When a neutral arsenic vacancy (site 2 of 3) in ordered In₀.₆Al₀.₄As [#12] (30-atom cell) is calculated with DFT-HSE06, the electronic density of states near the Fermi level (within about 0.4 eV) is 0.255 states/eV per atom. We ran r2SCAN+SOC on a substitutional copper impurity at the aluminum site in Ta₄AlC₃ MAX phase (25% Cu) and found that its electronic density of states near the Fermi level (within about 0.4 eV) is 0.318 states/eV per atom. When Hf2GaC [R3m] is calculated with DFT (LDA), the electronic density of states near the Fermi level (within about 0.4 eV) is 0.351 states/eV per atom. When neutral lanthanum on the yttrium site in LaYPd₅Ga₂ [#123] (36-atom cell) is calculated with DFT-HSE06, the electronic density of states near the Fermi level (within about 0.4 eV) is 0.418 states/eV per atom.